DFT results

When hexagonal 4H-SiC with Al at a doping level of 10^20.25 cm⁻³ (growth conditions: 2100 °C, anion share 0.8) is calculated with VASP (PBEsol with hybrid band edges), the log10 of the hole concentration in cm⁻³ is 17.75, the acceptor level EA is 0.354 eV, the log₁₀ of the concentration of compensating charges in cm⁻³ is 18.26 and the chemical-potential supersaturation is 0.0338 eV.